W3SSe5 (space group Cm); r2SCAN+rVV10; mean distance d_avg of the 6 nearest atoms from the W site 2.550 Å